First-principles data

According to ωB97M-V//ωB97X-D3(BJ), gaseous MnBr(CO)2⁺ (cation of: bromodicarbonylmanganese) has a lowest-energy spin multiplicity of 6.

At the LAK on r²SCAN geometries level, a Zn atom (neighbours O at 1.91, 1.98 and 2.06 Å; nearest metal Ga at 2.83 Å; 2.35 Å from the defect) at an O vacancy holding one H (charge 0; as H on metal; the missing O was bonded to 2 In and 2 Zn; nearest metals In at 2.1 Å, Zn at 2.4 Å, In at 2.4 Å, Zn at 2.6 Å and Ga at 4.1 Å) in a-InGaZnO4 (low density, 5.24 g/cc) (remark: a learned potential made the glass; this form is never the stable one in HSE06) shows a s-orbital spin population in the atom's PAW sphere of 0.015 electrons, a p component of the local spin magnetization in the PAW sphere of 0.024 electrons and a local d spin magnetization in the PAW sphere of 0.015 electrons.

At the PBE0-D3(BJ) level, gaseous SiH3CH2CHCH2 shows a shortest C-H interatomic distance of 1.080 Å, a largest C-H bond distance of 1.09 Å, a minimum C-C distance of 1.330 Å, a longest C-C bond length of 1.49 Å, a d(Si-C) of 1.89 Å and a d(Si-H) of 1.49 Å.

At the r²SCAN+rVV10 level, Hf_Te defect in a free-standing 2H-MoTe2 monolayer (remark: such values missed their lab check) shows a transition level ε(1+/0) measured from the VBM of -0.02 eV, a transition level ε(1+/0) measured down from the CBM of 1.19 eV and a vacuum-referenced (+1/0) charge transition level of -5.10 eV.

According to r²SCAN on r²SCAN+rVV10 geometries, V_O at the 180° domain wall parallel to (010) in the polar orthorhombic Pca2₁ phase of HfO2 (tetragonal order parameter reversed, polar layers unshifted, local Pbca symmetry, defect charge +2, position (0.25, 0.25, 0.25) in the nonpolar reference cell, O site with CN = 4, one defect per 53 Å² of DW) (remark: not checked against measurements; a lower form on the path isn't counted; uncorrected for its images' field, which can attract the wall) has a domain-wall binding energy of the defect (positive = bound) of -0.003 eV.

At the ωB97X-D3(BJ) level, the gas-phase reaction HN(CH3)2 + Si(CH3)(OSiH3)3 → CH4 + Si(OSiH3)3(N(CH3)2) (second reactant: a molecular model of a methyl; surface modeled: a low-k organosilicate) shows a d(H–C) of the new bond in the first product of 1.10 Å, a Mayer bond order between the newly bonded H and C atoms in the first product of 1.00, a Si-N bond length in the second product (bond formed by the reaction) of 1.69 Å, a MBO of the newly formed Si–N bond in product 2 of 1.21 and a Hirshfeld net atomic charge on the silicon atom at the site of reaction in the second product of 0.57 e.

According to RPBE//r²SCAN+rVV10, the ligand transfer F* + HBr → Br* + HF, which hands Br to a top Zr atom (originally bonded to 5 F and 3 O) on F-terminated m-ZrO2(-111) (18.0 F nm⁻²) (surface area of 1.33 nm² per cell) (remark: not checked against measurements; the ligand ends on another atom; the starting site has a lower form; the surface is metastable, as it has a lower form) has a ΔE (separated reactants → separated products) of 0.74 eV.

At the ωB97M-V//r²SCAN+rVV10 with a CCSD(T) cluster correction level, the reaction Si-H* + SiCl4 → Si-SiCl3* + HCl (ligand exchange on a hydrogen-ended surface) on dimerized Si(100)-(2×1), θ(H) = 1 ML, one H on every dimer atom (A = 1.18 nm² per surface cell) (remark: not checked against measurements) shows an energy of adsorption before reaction, with negative values for bound states of -0.38 eV, an energy of the separated products relative to the separated reactants of 0.37 eV, an E(adsorbed products) − E(separated reactants), before desorption of 0.20 eV and an E_des of the gaseous product of 0.17 eV.